Al₃LaPt₄ [R3̄m, rhombohedral], Sn replacing Al (8-fold site), site fraction 1/21 | r2SCAN | substitution energy 2.5 eV